Calculated properties

compound & symmetry & case & functional & thermoelectric power factor (PF) anisotropy ratio, best/worst axis, with hole doping optimized for the best axis (AMSET, T = 300 K) & dimensionless figure of merit at 300 K, optimized over hole concentration, for an assumed phonon thermal conductivity & deformation potential constant for holes [eV] & electronic relative permittivity ε_el provided to AMSET \\
\hline
orthorhombic GeSeS & I2₁2₁2₁ & temperature: 300, carriers: holes, doping: 19 & r2SCAN meta-GGA & 1.7 & 0.24 & 1.3 & 6.2 \\